Simulation summary

A Ga atom (bonded to 4 O; 3.79 Å from the defect) at an O vacancy (charge +2; the missing O was bonded to 1 In and 2 Zn; nearest metals Zn at 2.2 Å, In at 2.4 Å, Zn at 3.0 Å, Ga at 3.1 Å and Ga at 3.2 Å) in low-density a-InGaZnO4 (ρ = 5.24 g/cm³) was studied in r²SCAN (remark: such values missed their lab check; a learned potential made the glass), where its gallium-71 quadrupolar coupling C_Q equals 20.6 MHz and its EFG asymmetry parameter η equals 0.60.